First-principles data

Crystal & System & Functional & Remark & Decadic logarithm of the complexation constant at 25 °C \\
\hline
[Ce(H₂O)₈]³⁺(aq) + C₇H₄O₃²⁻(aq) ⇌ [Ce(C₇H₄O₃)(H₂O)₆]⁺(aq) + 2 H₂O & ligand, in any protonation state: salicylate & r2SCAN-D4/SMD//B3LYP-D4 with 12 explicit outer waters & the same calculation in ωB97M-V/SMD missed its lab check; the method's mean absolute error on like measurements is 2.9 log units; Ce's f orbital was held fixed, which can move it by several kJ/mol & 11.1 \\
binding of C₆H₄O₂²⁻ to [In(C₆H₄O₂)₂(H₂O)₂]⁻ in water to give [In(C₆H₄O₂)₃]³⁻ and 2 H₂O & ligand, in any protonation state: catecholate & PBE0-D3(BJ)/SMD//B3LYP-D4 with no outer waters & the same calculation in ωB97M-V/SMD missed its lab check; the method's mean absolute error on like measurements is 10.0 log units & 19.3 \\